DFT results

Within r2SCAN, LaPt2Al [P63/mmc] is found to have an unscreened plasma energy of the conduction electrons of 4.74 eV, a minimum principal-axis bare plasma energy ħω_p,min of 4.34 eV, a lowest bulk plasmon energy of 12.51 eV, a quasi-static Q_LSPR (−ε_1/ε_2) at 633 nm of 0.33, a fraction of incident sunlight absorbed by an opaque specimen of 41 % and a visible light transmittance of a 10 nm film of 41 %. Within r2SCAN, intermetallic TiCuZn [P4/nmm] is found to have an unscreened plasma energy of the conduction electrons of 5.04 eV, a minimum principal-axis bare plasma energy ħω_p,min of 4.13 eV, a lowest bulk plasmon energy of 14.53 eV, a quasi-static Q_LSPR (−ε_1/ε_2) at 633 nm of 0.21, a fraction of incident sunlight absorbed by an opaque specimen of 36 % and a visible light transmittance of a 10 nm film of 15 %.